Computed values

barium hexafluorotitanate (R-3m); r2SCAN meta-GGA; total magnetic moment per atom: 0.00 μB per atom
Na$_{17}$BaMg$_{18}$RhBi$_{17}$ (Cm); r2SCAN+rVV10 (remark: the magnetic order is undecided); total magnetic moment per atom: 0.02 μB per atom
CsPt$_{3}$Ga$_{4}$ (P4/mmm); r2SCAN meta-GGA; total magnetic moment per atom: 0.00 μB per atom
Ga3Al5Sb8 (P-4); r2SCAN+rVV10; total magnetic moment per atom: 0.00 μB per atom
MgPdHg$_{2}$ (Fm-3m); r2SCAN meta-GGA; total magnetic moment per atom: 0.00 μB per atom
MgBeTe$_{2}$ (Pna2$_{1}$); r2SCAN meta-GGA; total magnetic moment per atom: 0.00 μB per atom
Y$_{5}$Al$_{3}$Se$_{12}$ (Ia-3d); r2SCAN+rVV10; total magnetic moment per atom: 0.00 μB per atom
Zn3(BO3)2 (Pnnm); r2SCAN meta-GGA; total magnetic moment per atom: 0.00 μB per atom